Relaxed structures from a DFT study of the recoil ejection of ZnCl from the surface of initially bare amorphous InGaZnO4, then modified (O replaced by 2 Cl: 0.9 per nm²); 1 Zn-Cl and 1 Cl-Zn bonds to the surface and whose Zn lies 1.37 Å below the highest atom

They can include metastable forms, forms that only their symmetry keeps from distorting, and reference structures, such as a clean host or a free molecule. Many lattices were held, and may come from another functional. Learned potentials proposed many of the starting structures, and made any amorphous part.

A slab (2 Cl, 12 Ga, 6 H, 12 In, 50 O and 12 Zn atoms), relaxed in r2SCAN with the first 49 atoms held:
94
Lattice="10.829 0 0 0.3179 10.7511 0 0 0 25.8" pbc="T T F"
H 6.159 1.301 2.038
H 9.985 6.903 2
O 6.706 1.677 2.732
H 1.831 8.44 2.737
O 10.09 6.826 2.95
O 8.868 9.608 3.05
H 6.772 5.285 3.134
O 2.513 8.651 3.381
H 3.297 10.146 3.561
Zn 3.717 7.121 3.902
Zn 6.086 3.032 4.03
O 6.423 4.947 3.963
O 2.601 5.678 4.016
In 7.698 0.346 4.124
Zn 0.766 6.134 4.088
Ga 9.493 8.29 4.071
O 3.888 10.652 4.162
O 5.386 7.717 4.442
O 4.489 2.702 5.114
O 0.259 7.92 5.051
O 1.716 3.176 5.243
Zn 1.709 9.127 5.236
Ga 4.83 9.322 5.173
O 7.258 2.042 5.269
In 2.622 1.39 5.402
H 9.552 5.044 5.396
O 10.501 5.272 5.447
O 6.345 10.305 5.376
O 8.415 7.617 5.45
In 3.377 4.463 5.578
In 6.727 6.307 5.645
O 9.246 10.389 5.787
O 0.994 0.127 5.881
O 3.435 8.629 6.243
In 5.629 1.426 6.6
O 8.09 4.944 6.619
O 4.987 5.459 6.582
Ga 10.218 0.599 6.681
O 9.913 2.411 6.734
Zn 8.079 2.971 6.749
In 10.23 7.105 6.838
In 7.68 9.351 6.783
In 0.573 3.853 6.89
O 3.678 0.929 7.12
O 2.184 5.177 7.183
Zn 4.381 7.154 7.381
O 6.287 7.765 7.385
O 6.467 2.804 7.964
Zn 2.419 8.977 7.968
O 6.582 0.074 8.014
O 0.606 8.441 7.978
O 10.435 5.52 8.191
O 8.829 8.305 8.211
Zn 5.703 4.566 8.297
O 1.517 2.435 8.411
Ga 8.697 4.983 8.424
O 10.018 0.297 8.541
Ga 2.958 1.275 8.831
O 3.265 7.348 8.961
Ga 7.211 7.538 9.142
Ga 10.213 9.263 9.112
In 2.376 5.402 9.248
O 7.169 5.68 9.183
O 9.012 3.401 9.314
O 2.952 10.201 9.369
O 4.261 4.549 9.61
In 6.491 1.19 9.692
In 10.671 2.054 9.653
O 4.41 1.652 9.913
Zn 4.098 8.673 10.135
O 5.945 8.502 10.225
O 8.456 7.814 10.627
O 1.222 4.737 10.843
Ga 4.71 3.27 10.875
O 10.765 9.641 10.861
O 1.459 1.52 10.993
O 6.566 2.904 10.966
Zn 1.783 10.404 10.951
Ga 8.31 3.409 11.075
O 7.624 10.681 11.258
O 9.48 2.026 11.434
Ga 7.173 8.939 11.57
Zn 9.112 0.238 11.892
O 8.886 4.955 11.881
Ga 10.799 5.11 12.231
Ga 8.548 6.771 12.196
Cl 2.74 8.7 12.244
In 1.955 3.084 12.277
O 3.917 3.299 12.467
Zn 0.259 8.539 12.479
O 10.376 6.85 12.697
O 7.329 7.844 13.025
O 0.543 3.91 13.43
Cl 10.322 10.18 13.852
